According to r2SCAN meta-GGA, a gold atom occupying a gallium lattice site in beta-Ga$_{2}$O$_{3}$ [C2/m] (octahedral Ga site, neutral) has a nearest-neighbor Au–O distance of 2.00 Å, a bond-stretching force constant k between Au and its nearest O neighbor of 14.5 eV/Å², an Au–O distance to the 2nd nearest O atom of 2.02 Å, a k$_{stretch}$(Au–O) for the 2nd closest O atom to Au of 13.6 eV/Å², a d(Au–O) for the 3rd nearest O atom of 2.02 Å and an Au–O stretching force constant for the 3rd nearest O atom of 12.5 eV/Å².